Computed values

Pb2Zn2Se3Te [No. 6] | GGA-PBEsol | D_calc: 6.775 g/cm³ | average nearest-neighbor distance ⟨dNN⟩: 2.571 Å | a: 7.201 Å | unit-cell edge length b: 4.164 Å | lattice parameter c: 7.809 Å | lattice angle β of the conventional cell: 107.8 °
FePd2Pt [No. 69], alternating spin-up and spin-down (010) planes | GGA-PBE | D_calc: 13.07 g/cm³ | average nearest-neighbor distance ⟨dNN⟩: 2.719 Å
Na2TaNbO6 [No. 148] | r²SCAN | D_calc: 5.839 g/cm³ | average nearest-neighbor distance ⟨dNN⟩: 2.061 Å | a: 5.492 Å | lattice parameter c: 13.58 Å | ⟨d⟩ from the Na site to its 3 NNs: 2.386 Å
Al4P3Sb [No. 38] | GGA-PBE | D_calc: 2.914 g/cm³ | average nearest-neighbor distance ⟨dNN⟩: 2.423 Å | a: 4.017 Å | unit-cell edge length b: 8.049 Å | lattice parameter c: 11.37 Å | ⟨d⟩ from the Al site to its 4 NNs: 2.465 Å
CsCuI3 [No. 20] | GGA-PBEsol | D_calc: 5.305 g/cm³ | average nearest-neighbor distance ⟨dNN⟩: 2.847 Å | a: 7.963 Å | unit-cell edge length b: 13.46 Å | lattice parameter c: 13.48 Å | average first-shell bond length around the I site: 2.628 Å
Rh6PtNi [No. 187] | GGA-PBEsol | D_calc: 13.44 g/cm³ | average nearest-neighbor distance ⟨dNN⟩: 2.658 Å | a: 5.350 Å | lattice parameter c: 4.343 Å | ⟨d⟩ from the Rh site to its 12 NNs: 2.670 Å
In3NPAs [No. 156] | GGA-PBE | D_calc: 5.404 g/cm³ | average nearest-neighbor distance ⟨dNN⟩: 2.400 Å | a: 4.046 Å | lattice parameter c: 10.06 Å | average first-shell bond length around the In site: 2.466 Å
TaTiSiGe [No. 6] | DFT-LDA | D_calc: 9.130 g/cm³ | average nearest-neighbor distance ⟨dNN⟩: 2.507 Å | a: 5.010 Å | unit-cell edge length b: 3.695 Å | lattice parameter c: 6.474 Å | lattice angle β of the conventional cell: 90.37 °